DFT results

crystal  case  method  remark  result
a Si dangling bond (backed by three Si) near the interface of HfSiO4 on Si(001)  0.5 Å into the Si from interface 2, the lower (001) face of Si against HfSiO4, total charge 0, reaction: Si• + H2O → Si-OH + H  r²SCAN + harmonic transition-state theory  one path at one site in one model; the released atom ends up bonded, not free; an end point may not be fully relaxed; more than one step, with one saddle converged; the path dips below its start; only H's modes are counted; no tunnelling; not checked against measurements  ratio of forward rate constants for H and D, k_f(H)/k_f(D), at 125 °C 8.7; ratio of forward rate constants for H and D, k_f(H)/k_f(D), at 400 °C 3.4
regular Si-O bond in the near-interface region of SiO2 on the (001) surface of Si0.5Ge0.5 strained to Si  0.8 Å into the amorphous SiO2 from interface 1, total charge 0, reaction: Si-O + H2 → Si-H + H-O  r²SCAN + harmonic transition-state theory  one path at one site in one model; only H's modes are counted; no tunnelling; not checked against measurements  ratio of forward rate constants for H and D, k_f(H)/k_f(D), at 125 °C 1.1; ratio of forward rate constants for H and D, k_f(H)/k_f(D), at 400 °C 1.5; ratio of reverse rate constants for H and D, k_r(H)/k_r(D), at 125 °C 3.1; ratio of reverse rate constants for H and D, k_r(H)/k_r(D), at 400 °C 2.2